First-principles data

PBEsol on r2SCAN+rVV10 geometries run on a shorted capacitor of wurtzite GaN (0001) between NbO2-ended SrNbO3(001) electrodes, 8 cation planes thick, cubic perovskite SrNbO3 strained to fit the film, single domain (remark: not checked against measurements; an interface reacted; sensitive to the k-mesh) finished: electric field across the film thickness (negative when opposing the polarisation) = 1.1 MV/cm
TASK on r2SCAN+rVV10 geometries run on zero-bias MIM junction of FE ZrO2(001) (Pca2_1) with Ru(0001) on both sides, 8 cation planes thick, hcp Ru strained to fit the film, abrupt single-domain model, polarization counted from cubic fluorite (remark: not checked against measurements; the electrode is strained by up to 5.5%) finished: electric field across the film thickness (negative when opposing the polarisation) = 3.0 MV/cm
TASK on r2SCAN+rVV10 geometries run on orthorhombic (Pca2_1) ZrO2(001) ferroelectric capacitor with Ti-terminated TiN(111) electrodes at zero bias, 8 cation planes thick, rock-salt TiN strained to fit the film, abrupt single-domain model, polarization counted from cubic fluorite, with 1/2 O added and 1/2 H added for each outermost cation at its top interface, polarized toward the top interface (remark: not checked against measurements) finished: electric field across the film thickness (negative when opposing the polarisation) = -1.4 MV/cm
RPBE on r2SCAN+rVV10 geometries run on zero-bias MIM junction of FE Hf0.5Zr0.5O2(111) (Pca2_1) with Ru(0001) on both sides, 6 cation planes thick, ordered alloy, hcp Ru strained to fit the film, abrupt single-domain model, polarization counted from cubic fluorite, with Hf in place of all the outermost cations at its top interface, polarized toward the top interface (remark: not checked against measurements) finished: electric field across the film thickness (negative when opposing the polarisation) = 0.6 MV/cm
LDA on r2SCAN+rVV10 geometries run on shorted Hf0.5Zr0.5O2 FeCAP (Pca21 phase, (001) orientation) with RuAl(110) on both sides, 8 cation planes thick, ordered alloy, CsCl-type RuAl strained to fit the film, abrupt single-domain model, polarization counted from cubic fluorite, with 1/2 O removed and 1/2 F added for each outermost cation at its top interface, polarized away from the top interface (remark: not checked against measurements) finished: electric field across the film thickness (negative when opposing the polarisation) = 0.9 MV/cm
TASK on r2SCAN+rVV10 geometries run on wurtzite AlN(0001) film sandwiched between two Pt(111) electrodes under short-circuit boundary conditions, 8 cation planes thick, fcc Pt strained to fit the film, abrupt single-domain model, with 1 N added for each outermost cation at its top interface, polarized toward the top interface (remark: not checked against measurements; an electrode reconstructed) finished: electric field across the film thickness (negative when opposing the polarisation) = -7.0 MV/cm
LDA on r2SCAN+rVV10 geometries run on orthorhombic (Pca2_1) Hf0.5Zr0.5O2(001) ferroelectric capacitor with O-terminated IrO2(100) electrodes at zero bias, 8 cation planes thick, ordered alloy, rutile IrO2 strained to fit the film, abrupt single-domain model, polarization counted from cubic fluorite, with 1/2 O added for each outermost cation at its top interface, polarized toward the top interface (remark: not checked against measurements; an electrode reconstructed) finished: electric field across the film thickness (negative when opposing the polarisation) = 3.8 MV/cm
PBEsol on r2SCAN+rVV10 geometries run on zero-bias MIM junction of FE HfO2(001) (Pca2_1) with W(110) on both sides, 8 cation planes thick, bcc W strained to fit the film, abrupt single-domain model, polarization counted from cubic fluorite, with 1 O removed for each outermost cation at its top interface, polarized toward the top interface (remark: not checked against measurements) finished: electric field across the film thickness (negative when opposing the polarisation) = -4.6 MV/cm